Task: estimate the r²SCAN result for the Mn2Al2As(11-1) surface (C2/m, monoclinic).
Answer: electron work function 4.36 eV

Task: estimate the r2SCAN+D4 result for the (0001) surface of Bi2SbSe3 (P-3m1).
Answer: electron work function 4.88 eV

Task: estimate the r2SCAN+rVV10 result for the LiGe2Te3(101) surface (Pnma, orthorhombic).
Answer: electron work function 4.99 eV

Q: What does r²SCAN give for the (112) surface of ZrPd5Si (P4/mmm)?
A: The electron work function is 4.86 eV.

Task: estimate the r2SCAN+rVV10 result for the (021) surface of HgSnSe (Cmme).
Answer: electron work function 4.14 eV

Q: What does r²SCAN give for the Th3Si2(310) surface (P4/mbm, tetragonal)?
A: The electron work function is 3.32 eV.

Task: estimate the PBEsol result for the HfPtZn(110) surface (Pnma, orthorhombic).
Answer: electron work function 4.21 eV

Q: What does r²SCAN give for the Tb2Ir2Cu(001) surface (Immm, orthorhombic)?
A: The electron work function is 2.38 eV.

Q: What does r2SCAN+rVV10 give for the CsK3(21-31) surface (P63/mmc, hexagonal)?
A: The electron work function is 2.15 eV.

Q: What does r²SCAN give for the NbMoO4(010) surface (Cmmm, orthorhombic)?
A: The electron work function is 4.48 eV.

Task: estimate the r²SCAN result for the (210) surface of Tb3InC (Pm-3m).
Answer: electron work function 2.98 eV

Q: What does r²SCAN give for the (107) surface of Fe3Pt2 (I4/mmm)?
A: The electron work function is 4.58 eV.